{"compound": "monoclinic ordered Bi2Sn0.5Si0.5O5", "space_group": "Cm", "method": "GW (G₀W₀@HSE06)", "theoretical energy gap [eV]": 3.93}